Simulation summary

PtCd2 (Fm-3m), on the lattice of PtGa2 | DFT (PBEsol) | electronic density of states near the Fermi level (within about 0.2 eV): 0.330 states/eV per atom | mean Fermi velocity ⟨v$_{F}$⟩: 10.42 10⁵ m/s | single-crystal elastic constant C11: 272.5 GPa | single-crystal elastic constant C12: 243.8 GPa | single-crystal elastic constant C44: -1.97 GPa
ordered Al$_{0.5}$In$_{0.5}$N (#8), (001) in-plane biaxial strain of -0.75% | vdW-DF2 | theoretical E$_{gap}$: 1.49 eV; vs experiment: Al0.5In0.5N (alloy, wurtzite, P63mc): optical gap 2.56 eV (film, sputtered on sapphire, degenerate n-type 10^20-10^21 cm-3, Burstein-Moss shifted)
RuCoSi4 (R-3m), at 10 GPa | revTPSS | electronic density of states near the Fermi level (within about 0.2 eV): 0.294 states/eV per atom
lead monoselenide, 2D slab | DFT (r2SCAN) | average two-dimensional elastic modulus E$_{2D}$: 50.16 N/m
B1 hafnium(IV) carbide, -3% [001] uniaxial strain | optB88-vdW | average volume per atom: 12.4 Å³/atom
Al$_{2}$AsN (#123), -1.5% [100] uniaxial strain | PBE+D3(BJ) (remark: without LO-TO splitting) | maximum zone-center phonon frequency (no LO-TO splitting): 484 cm-1
TiNbAlC (#164) | LAK | electronic density of states near the Fermi level (within about 0.4 eV): 0.328 states/eV per atom
FeCo$_{2}$NiB$_{2}$ (#8), (010) in-plane biaxial strain of -1% | PET-OMat-S (machine-learned potential) | strain energy E$_{s}$: 2.230 meV/atom | mean in-plane stress σ$_{∥}$ (positive = tensile): -4.167 GPa
alpha-sodium cobalt oxide, +3% [1-100] uniaxial strain | PET-MAD-S 1.6+D3(BJ) (machine-learned potential) | strain energy E$_{s}$: 7.241 meV/atom | stress along the uniaxial loading direction (positive for tension): 8.591 GPa
LaSrBi (Imm2) | PET-MAD-S 1.6 (machine-learned potential) | average volume per atom: 35.9 Å³/atom
Sc$_{2}$Os$_{2}$O$_{7}$ (#227) | SCAN | electronic density of states near the Fermi level (within about 0.4 eV): 0.192 states/eV per atom | spin polarisation in the vicinity of the Fermi level: -81.55 % | largest local spin magnetic moment μ$_{spin}$: 1.622 Bohr magnetons
As$_{3}$N$_{5}$ (#44), (100) in-plane biaxial strain of -2.4% | DFT (r2SCAN) | electron effective mass m*: 0.25 m₀
ScCd (#221), in the unit cell of ScAg | optB88-vdW | bulk modulus B$_{0}$: 106 GPa
HfSn$_{3}$C$_{4}$ (#215) | DFT (PBE) | unit cell dimension a: 5.081 angstrom | mass density: 7.378 g/cm3 | average distance from each atom to its closest neighbor: 2.190 angstrom
Bi$_{3}$AlO$_{6}$ (#146) | SevenNet-0 (machine-learned potential) (remark: doubtful: the cell is unstable against strain in DFT) | Hill-averaged shear modulus G$_{H}$: 15.86 GPa | VRH-averaged elastic modulus E: 44.74 GPa | single-crystal elastic constant C11: 149.0 GPa | single-crystal elastic constant C12: 119.4 GPa | single-crystal elastic constant C13: 55.25 GPa | single-crystal elastic constant C33: 78.24 GPa
Si$_{2}$GeP$_{4}$ (#11) | DFT (PBE) | average volume per atom: 22.7 Å³/atom
Ba3Ti2SnO9 (Cmmm) | DFT (r2SCAN) | unit cell dimension a: 5.714 angstrom | lattice parameter b: 17.14 angstrom | cell parameter along the c axis: 4.053 angstrom | mass density: 6.446 g/cm3 | average distance from each atom to its closest neighbor: 2.157 angstrom | minimum first-shell coordination distance d$_{min}$ of O: 1.969 angstrom
TiGe$_{2}$N$_{4}$ (#160), in the unit cell of SnGe$_{2}$N$_{4}$ | DFT (PBE) | average distance from each atom to its closest neighbor: 1.990 angstrom | average Ti-site bond length (first coordination sphere): 2.054 angstrom
Al$_{3}$PAs$_{2}$ (#156), shear strain of +3% between the [11-20] and [0001] directions | GLLB-SC | electron effective mass m*: 0.34 m₀
Mn$_{2}$Rh$_{2}$SbAs$_{3}$ (#6) | vdW-DF2 (remark: doubtful: it includes the strain energy of another functional's geometry) | E$_{form}$: 0.10 eV/atom
MoSeTe, 2D slab | WC (remark: doubtful) | electron affinity χ: 4.17 eV
dipotassium trisulfide (#36) | HSEsol | theoretical E$_{gap}$: 2.35 eV
titanium aluminium carbide 312 MAX phase, -1.5% [0001] uniaxial strain | DFT (PBEsol) | ⟨ε$_{⊥}$⟩: 0.263 %
Fe$_{3}$CoNi$_{8}$ (#10) | MACE-MPA-0 (machine-learned potential) | Hill-averaged shear modulus G$_{H}$: 101.2 GPa | VRH-averaged elastic modulus E: 260.9 GPa